- hexagonal pentatitanium trisilicide (Ti5Si3) in P63/mcm, #193, Co_Si: PBEsol on r²SCAN geometries (remark: not checked against measurements) solution energy (against bulk Co and bulk Si) 2.04 eV